{"compound": "NaBaHfBiO6", "space_group": "F-43m", "system": "uniaxial strain ε = -2.25% along [110]", "method": "DFT (PBE)", "energy relative to the unstrained cell [meV/atom]": 4.612, "uniaxial stress, positive in tension [GPa]": -4.419}
{"compound": "In5PAs4", "space_group": "I-4", "system": "uniaxial strain ε = -1% along [100]", "method": "DFT (LDA)", "energy relative to the unstrained cell [meV/atom]": 0.478, "uniaxial stress, positive in tension [GPa]": -0.521}